First-principles data

transition-state theory on ωB97M-V//r²SCAN+rVV10 gives the reaction Ru(cymene)(chd·H)* + H2 → RuH(cymene)(chd·H)* + H* (with that H on an atom that held the fragment) on amorphous HfO2 with an OH density of 6.7 nm⁻² and an adsorbed O-Ru(cymene)(chd·H)* left by O-H* + Ru(cymene)(chd) (cell footprint 1.19 nm², gas pressure set to 10 Pa) (remark: not checked against measurements; a by-product's leaving isn't counted; a lower path may exist; a product has no bond to the surface, and might desorb; one patch of a glass that a learned potential made; other bonds change too; with estimated vibrations) a log10 of the net rate per site in s⁻¹, ignoring competing reactions (150 °C) of -17.0, a log10 of the net rate per site in s⁻¹, ignoring competing reactions (250 °C) of -13.0, a log10 of the net rate per site in s⁻¹, ignoring competing reactions (350 °C) of -10.2 and a log10 of the net rate per site in s⁻¹, ignoring competing reactions (450 °C) of -8.3.